formula  space group  system  functional  result
Na1 Sb1 Sn1  P6_3mc, No. 186  temperature: 300  PET-MAD, anharmonic (SCPH) (on a structure that the potential relaxed and DFT didn't)  lowest static frequency in the superlattice at 300 K by SCPH in a learned potential 6 cm⁻¹; static frequency of the softest mode that doubles the cell at 300 K by SCPH in a learned potential 6 cm⁻¹; anharmonicity σ at 300 K by SCPH in a learned potential 0.28; vibrational free energy at 300 K by SCPH in a learned potential -66.3 meV per atom
magnesium molybdate (MgMoO4)  Cmcm, No. 63  temperature: 300  PET-OMAD, anharmonic (SCPH) (on a structure that the potential relaxed and DFT didn't)  lowest static frequency in the superlattice at 300 K by SCPH in a learned potential 59 cm⁻¹; static frequency of the softest mode that doubles the cell at 300 K by SCPH in a learned potential 79 cm⁻¹; anharmonicity σ at 300 K by SCPH in a learned potential 0.19; vibrational free energy at 300 K by SCPH in a learned potential 47.2 meV per atom; temperature from which it is stable by SCPH in a learned potential 0.0 K
Al2 Hg1 Te4  I-4, No. 82  temperature: 300  PET-OMAD, anharmonic (SCPH), on a structure that the potential relaxed and DFT didn't  lowest static frequency in the superlattice at 300 K by SCPH in a learned potential 23 cm⁻¹; static frequency of the softest mode that doubles the cell at 300 K by SCPH in a learned potential 28 cm⁻¹; static frequency of the lowest optical mode at Γ, if it's polar, at 300 K by SCPH in a learned potential 38 cm⁻¹; anharmonicity σ at 300 K by SCPH in a learned potential 0.25; vibrational free energy at 300 K by SCPH in a learned potential -49.5 meV per atom; temperature from which it is stable by SCPH in a learned potential 0.0 K
Cs2 K1 O4 Rb1  P-6m2, No. 187  temperature: 300  PET-OMAD, anharmonic (SCPH) (on a structure that the potential relaxed and DFT didn't)  lowest static frequency in the superlattice at 300 K by SCPH in a learned potential 11 cm⁻¹; static frequency of the softest mode that doubles the cell at 300 K by SCPH in a learned potential 11 cm⁻¹; anharmonicity σ at 300 K by SCPH in a learned potential 0.37; vibrational free energy at 300 K by SCPH in a learned potential -32.3 meV per atom; temperature from which it is stable by SCPH in a learned potential 120 K
I3 K1 Mg1  P6_3/mmc, No. 194  temperature: 300  PET-OMAD, anharmonic (SCPH) (on a structure that the potential relaxed and DFT didn't)  lowest static frequency in the superlattice at 300 K by SCPH in a learned potential -14 cm⁻¹; static frequency of the softest mode that doubles the cell at 300 K by SCPH in a learned potential -7 cm⁻¹; anharmonicity σ at 300 K by SCPH in a learned potential 0.54
Ba1 Ge2 Sn2 Te5  C2/m, No. 12  temperature: 300  PET-OMAD, anharmonic (SCPH) (on a structure that the potential relaxed and DFT didn't)  lowest static frequency in the superlattice at 300 K by SCPH in a learned potential -34 cm⁻¹; static frequency of the softest mode that doubles the cell at 300 K by SCPH in a learned potential -26 cm⁻¹; static frequency of the lowest optical mode at Γ, if it's polar, at 300 K by SCPH in a learned potential -34 cm⁻¹; anharmonicity σ at 300 K by SCPH in a learned potential 0.65
Cd1 F4 Pb1  P4/mmm, No. 123  temperature: 300  PET-OMAD, anharmonic (SCPH) (on a structure that the potential relaxed and DFT didn't)  lowest static frequency in the superlattice at 300 K by SCPH in a learned potential -79 cm⁻¹; static frequency of the softest mode that doubles the cell at 300 K by SCPH in a learned potential -79 cm⁻¹; static frequency of the lowest optical mode at Γ, if it's polar, at 300 K by SCPH in a learned potential 76 cm⁻¹; anharmonicity σ at 300 K by SCPH in a learned potential 0.45
Ge1 S1 Y2  I4_1/amd, No. 141  temperature: 300  PET-OMAD, anharmonic (SCPH), on a structure that the potential relaxed and DFT didn't  lowest static frequency in the superlattice at 300 K by SCPH in a learned potential 35 cm⁻¹; static frequency of the softest mode that doubles the cell at 300 K by SCPH in a learned potential 62 cm⁻¹; anharmonicity σ, with zero-point motion, at 300 K by SCPH in a learned potential 0.17; vibrational free energy at 300 K by SCPH in a learned potential -16.8 meV per atom; temperature from which it is stable by SCPH in a learned potential 0.0 K; anharmonicity σ, without zero-point motion, at 300 K by SCPH in a learned potential 0.17
Ag1 Ca1 Cl3  C2/m, No. 12  temperature: 300  PET-OMAD, anharmonic (SCPH) (on a structure that the potential relaxed and DFT didn't)  lowest static frequency in the superlattice at 300 K by SCPH in a learned potential -7 cm⁻¹; static frequency of the softest mode that doubles the cell at 300 K by SCPH in a learned potential -7 cm⁻¹; anharmonicity σ at 300 K by SCPH in a learned potential 0.42; vibrational free energy at 300 K by SCPH in a learned potential -45.6 meV per atom
AgPrBr4  P-6  temperature: 300  PET-OMat, anharmonic (SCPH), on a structure that the potential relaxed and DFT didn't  lowest static frequency in the superlattice at 300 K by SCPH in a learned potential 4 cm⁻¹; static frequency of the softest mode that doubles the cell at 300 K by SCPH in a learned potential 4 cm⁻¹; static frequency of the lowest optical mode at Γ, if it's polar, at 300 K by SCPH in a learned potential 10 cm⁻¹; anharmonicity σ, with zero-point motion, at 300 K by SCPH in a learned potential 0.42; vibrational free energy at 300 K by SCPH in a learned potential -74.6 meV per atom; anharmonicity σ, without zero-point motion, at 300 K by SCPH in a learned potential 0.43
Ag2 Si1 Sr1 Te4  I-42m, No. 121  temperature: 300  PET-OMAD, anharmonic (SCPH) (on a structure that the potential relaxed and DFT didn't)  lowest static frequency in the superlattice at 300 K by SCPH in a learned potential -21 cm⁻¹; static frequency of the softest mode that doubles the cell at 300 K by SCPH in a learned potential -19 cm⁻¹; anharmonicity σ at 300 K by SCPH in a learned potential 0.51
Ca2 Pt1 Te1  R-3m, No. 166  temperature: 300  PET-OMat, anharmonic (SCPH), on a structure that the potential relaxed and DFT didn't  lowest static frequency in the superlattice at 300 K by SCPH in a learned potential 12 cm⁻¹; static frequency of the softest mode that doubles the cell at 300 K by SCPH in a learned potential 12 cm⁻¹; static frequency of the lowest optical mode at Γ, if it's polar, at 300 K by SCPH in a learned potential 66 cm⁻¹; anharmonicity σ at 300 K by SCPH in a learned potential 0.29; vibrational free energy at 300 K by SCPH in a learned potential -59.5 meV per atom; temperature from which it is stable by SCPH in a learned potential 0.0 K
Cl6 Nb1 Rb1  R-3, No. 148  temperature: 300  PET-OMAD, anharmonic (SCPH) (on a structure that the potential relaxed and DFT didn't)  lowest static frequency in the superlattice at 300 K by SCPH in a learned potential 14 cm⁻¹; static frequency of the softest mode that doubles the cell at 300 K by SCPH in a learned potential 16 cm⁻¹; anharmonicity σ at 300 K by SCPH in a learned potential 0.38; vibrational free energy at 300 K by SCPH in a learned potential -48.7 meV per atom; temperature from which it is stable by SCPH in a learned potential 0.0 K
Sr3ThN3H  Pm-3m  temperature: 300  PET-OMat, anharmonic (SCPH), on a structure that the potential relaxed and DFT didn't  lowest static frequency in the superlattice at 300 K by SCPH in a learned potential -80 cm⁻¹; static frequency of the softest mode that doubles the cell at 300 K by SCPH in a learned potential -42 cm⁻¹; static frequency of the lowest optical mode at Γ, if it's polar, at 300 K by SCPH in a learned potential -80 cm⁻¹; anharmonicity σ at 300 K by SCPH in a learned potential 0.63
CaCuCl3  C2/m  temperature: 300  PET-OMAD, anharmonic (SCPH) (on a structure that the potential relaxed and DFT didn't)  lowest static frequency in the superlattice at 300 K by SCPH in a learned potential 10 cm⁻¹; static frequency of the softest mode that doubles the cell at 300 K by SCPH in a learned potential 14 cm⁻¹; anharmonicity σ at 300 K by SCPH in a learned potential 0.42; vibrational free energy at 300 K by SCPH in a learned potential -36.4 meV per atom; temperature from which it is stable by SCPH in a learned potential 0.0 K
B1 O4 Rb1 Si1  F-43m, No. 216  temperature: 300  PET-MAD, anharmonic (SCPH), on a structure that the potential relaxed and DFT didn't  lowest static frequency in the superlattice at 300 K by SCPH in a learned potential 80 cm⁻¹; static frequency of the softest mode that doubles the cell at 300 K by SCPH in a learned potential 90 cm⁻¹; anharmonicity σ at 300 K by SCPH in a learned potential 0.21; vibrational free energy at 300 K by SCPH in a learned potential 72.6 meV per atom; temperature from which it is stable by SCPH in a learned potential 0.0 K
Ag1 Sb1 Sn3 Te5  R3m, No. 160  temperature: 300  PET-OMAD, anharmonic (SCPH) (on a structure that the potential relaxed and DFT didn't)  lowest static frequency in the superlattice at 300 K by SCPH in a learned potential 14 cm⁻¹; static frequency of the softest mode that doubles the cell at 300 K by SCPH in a learned potential 14 cm⁻¹; static frequency of the lowest optical mode at Γ, if it's polar, at 300 K by SCPH in a learned potential 34 cm⁻¹; anharmonicity σ at 300 K by SCPH in a learned potential 0.35; vibrational free energy at 300 K by SCPH in a learned potential -77.4 meV per atom; temperature from which it is stable by SCPH in a learned potential 0.0 K
delafossite silver indium oxide  -  temperature: 300  PET-MAD, anharmonic (SCPH), on a structure that the potential relaxed and DFT didn't  lowest static frequency in the superlattice at 300 K by SCPH in a learned potential 21 cm⁻¹; static frequency of the softest mode that doubles the cell at 300 K by SCPH in a learned potential 21 cm⁻¹; static frequency of the lowest optical mode at Γ, if it's polar, at 300 K by SCPH in a learned potential 72 cm⁻¹; anharmonicity σ at 300 K by SCPH in a learned potential 0.24; vibrational free energy at 300 K by SCPH in a learned potential 9.7 meV per atom; temperature from which it is stable by SCPH in a learned potential 0.0 K
strontium dibromide (SrBr2)  Fm-3m, No. 225  temperature: 300  PET-OMAD, anharmonic (SCPH) (on a structure that the potential relaxed and DFT didn't)  lowest static frequency in the superlattice at 300 K by SCPH in a learned potential 26 cm⁻¹; static frequency of the softest mode that doubles the cell at 300 K by SCPH in a learned potential 32 cm⁻¹; static frequency of the lowest optical mode at Γ, if it's polar, at 300 K by SCPH in a learned potential 94 cm⁻¹; anharmonicity σ at 300 K by SCPH in a learned potential 0.38; vibrational free energy at 300 K by SCPH in a learned potential -68.6 meV per atom; temperature from which it is stable by SCPH in a learned potential 0.0 K
Br3 K1 Mg1  P6_3/m, No. 176  temperature: 300  PET-OMAD, anharmonic (SCPH) (on a structure that the potential relaxed and DFT didn't)  lowest static frequency in the superlattice at 300 K by SCPH in a learned potential -9 cm⁻¹; static frequency of the softest mode that doubles the cell at 300 K by SCPH in a learned potential -9 cm⁻¹; static frequency of the lowest optical mode at Γ, if it's polar, at 300 K by SCPH in a learned potential 14 cm⁻¹; anharmonicity σ at 300 K by SCPH in a learned potential 0.44
Ag2CaMgCl6  R-3  temperature: 300  PET-OMAD, anharmonic (SCPH) (on a structure that the potential relaxed and DFT didn't)  lowest static frequency in the superlattice at 300 K by SCPH in a learned potential 21 cm⁻¹; static frequency of the softest mode that doubles the cell at 300 K by SCPH in a learned potential 23 cm⁻¹; anharmonicity σ at 300 K by SCPH in a learned potential 0.41; vibrational free energy at 300 K by SCPH in a learned potential -42.2 meV per atom; temperature from which it is stable by SCPH in a learned potential 0.0 K
Cu1 Li2 Si2  I4_1/amd, No. 141  temperature: 300  PET-OMAD, anharmonic (SCPH), on a structure that the potential relaxed and DFT didn't  lowest static frequency in the superlattice at 300 K by SCPH in a learned potential 43 cm⁻¹; static frequency of the softest mode that doubles the cell at 300 K by SCPH in a learned potential 80 cm⁻¹; anharmonicity σ, with zero-point motion, at 300 K by SCPH in a learned potential 0.24; vibrational free energy at 300 K by SCPH in a learned potential 23.5 meV per atom; temperature from which it is stable by SCPH in a learned potential 0.0 K
hexagonal Pd2As  -  temperature: 300  PET-OMAD, anharmonic (SCPH), on a structure that the potential relaxed and DFT didn't  lowest static frequency in the superlattice at 300 K by SCPH in a learned potential 30 cm⁻¹; static frequency of the softest mode that doubles the cell at 300 K by SCPH in a learned potential 30 cm⁻¹; anharmonicity σ at 300 K by SCPH in a learned potential 0.34; vibrational free energy at 300 K by SCPH in a learned potential -43.8 meV per atom; temperature from which it is stable by SCPH in a learned potential 0.0 K
Li2As  Fm-3m  temperature: 300  PET-OMAD, anharmonic (SCPH), on a structure that the potential relaxed and DFT didn't  lowest static frequency in the superlattice at 300 K by SCPH in a learned potential 34 cm⁻¹; static frequency of the softest mode that doubles the cell at 300 K by SCPH in a learned potential 60 cm⁻¹; anharmonicity σ at 300 K by SCPH in a learned potential 0.40; vibrational free energy at 300 K by SCPH in a learned potential -2.4 meV per atom; temperature from which it is stable by SCPH in a learned potential 0.0 K